Calculated properties

MoP (space group P-6m2), F bound to the P vacancy
functional: r²SCAN+rVV10 on rescaled r²SCAN geometries
remark: not checked against measurements
log10 of the vacancies per host atom needed to trap half of the F (100 °C): -39.8
log10 of the vacancies per host atom needed to trap half of the F (400 °C): -22.6
log10 of the vacancies per host atom needed to trap half of the F (800 °C): -14.7